Calculated properties

* Cd$_5$SeTe$_4$ (space group I4/mmm), uniaxial strain ε = +1% along [110]: SevenNet-l3i5 (machine-learned potential) total energy per atom referenced to zero strain 0.473 meV/atom, applied uniaxial stress (σ > 0 for tension) 0.533 GPa
* Bi4PO4Cl (space group C2/m), -3% biaxial strain in the (001) plane, other dimensions held: PBE total energy per atom referenced to zero strain 19.14 meV/atom, half-trace of the in-plane stress tensor (compression negative) -5.338 GPa
* YSc$_4$N$_5$ (space group Immm), biaxial ε$_∥$ = +0.8%, (001) plane: PBEsol total energy per atom referenced to zero strain 1.985 meV/atom, half-trace of the in-plane stress tensor (compression negative) 3.546 GPa
* tin dioxide (space group C2), ε$_{biax}$ = +2% in the (001) plane, all other strains zero: PBEsol total energy per atom referenced to zero strain 2.135 meV/atom, half-trace of the in-plane stress tensor (compression negative) 0.863 GPa
* CuAu-ordered InGaP2 (space group P-4m2), +1.5% biaxial strain in the (001) plane: PET-OMat-S (machine-learned potential) total energy per atom referenced to zero strain 3.401 meV/atom, half-trace of the in-plane stress tensor (compression negative) 1.477 GPa
* InAlN2 (space group Pmc21), +2.4% biaxial strain in the (001) plane, other dimensions held: PBE total energy per atom referenced to zero strain 16.24 meV/atom, half-trace of the in-plane stress tensor (compression negative) 8.025 GPa
* BaSrZr$_2$O$_6$ (space group Amm2), biaxial ε$_∥$ = -0.5%, (001) plane: rigid-ion Morse (force field) (remark: doubtful) total energy per atom referenced to zero strain 0.786 meV/atom, half-trace of the in-plane stress tensor (compression negative) -1.740 GPa
* ScNbSi$_2$ (space group Pmc2$_1$), ε$_{biax}$ = -1.5% in the (001) plane, all other strains zero: PET-OMat-S (machine-learned potential) total energy per atom referenced to zero strain 8.255 meV/atom, half-trace of the in-plane stress tensor (compression negative) -5.525 GPa
* cubic cesium lead bromide, uniaxial strain ε = +2.4% along [110]: CHGNet 0.3.0 (machine-learned potential) total energy per atom referenced to zero strain 0.388 meV/atom, applied uniaxial stress (σ > 0 for tension) 0.105 GPa
* SnSi$_4$ (space group Cm), biaxial ε$_∥$ = +1%, (010) plane: PBE total energy per atom referenced to zero strain 2.375 meV/atom, half-trace of the in-plane stress tensor (compression negative) 1.633 GPa
* Ta$_4$CN (space group P31m), biaxial ε$_∥$ = +0.5%, (0001) plane: SevenNet-0 (machine-learned potential) total energy per atom referenced to zero strain 0.676 meV/atom, half-trace of the in-plane stress tensor (compression negative) 1.579 GPa
* Cs$_2$Zn$_3$ZrF$_{12}$ (space group R$\bar{3}$m), biaxial ε$_∥$ = +1.2%, (0001) plane: LDA total energy per atom referenced to zero strain 1.463 meV/atom, half-trace of the in-plane stress tensor (compression negative) 1.232 GPa
* PtSSe (space group C2/m), -2.4% biaxial strain in the (001) plane: LDA total energy per atom referenced to zero strain 15.43 meV/atom, half-trace of the in-plane stress tensor (compression negative) -6.084 GPa
* Pb₂HfNbO₆ (space group P4/mmm, no. 123), -1% uniaxial strain parallel to [100]: SevenNet-0 (machine-learned potential) total energy per atom referenced to zero strain 1.128 meV/atom, applied uniaxial stress (σ > 0 for tension) -2.579 GPa
* Zn4InScO7 (space group P63/mmc), +1% biaxial strain in the (0001) plane: CHGNet 0.3.0 (machine-learned potential) total energy per atom referenced to zero strain 2.039 meV/atom, half-trace of the in-plane stress tensor (compression negative) 2.410 GPa
* SiSn (space group R3m), biaxial ε$_∥$ = -3%, (0001) plane: PET-OMat-S (machine-learned potential) total energy per atom referenced to zero strain 20.67 meV/atom, half-trace of the in-plane stress tensor (compression negative) -4.150 GPa